When rhombohedral Pd2BaSi (space group R-3m) (on the lattice of BaPd2Ga) is calculated with HSE, the D(E) averaged from about 0.2 eV below to about 0.2 eV above E_F is 0.511 states/eV per atom and the average electron speed at the Fermi level is 6.456 10⁵ m/s.
When rhombohedral SnLa2PbO6 (space group R3) is calculated with HSEsol+SOC, the softest optical mode frequency at q = 0 (negative if unstable) is 86.75 1/cm.